{"formula": "indium bismuth oxide InBiO4", "sg": "Cmmm, #65", "case": "(100) surface plane, thickness t = 10.2 Å", "xc": "r2SCAN", "surface energy [J/m2]": 1.58}
{"formula": "calcium palladium antimonide Ca2Pd3Sb2", "sg": "C2/m, #12", "xc": "MS-PBEl", "calculated band gap [eV]": 0.00}
{"formula": "Sc3Cu4Sn2", "sg": "P31m", "case": "Fe substituting for Cu (9-fold site), 1 in 12", "xc": "r2SCAN+rVV10", "substitution energy [eV]": 1.14}
{"formula": "ordered Sn0.2Si0.8", "sg": "C2/c, #15", "case": "P substitutional on Si (site 2 of 4), 1 in every 24 substituted", "xc": "r2SCAN", "remark": "doubtful", "substitution energy [eV]": 0.13}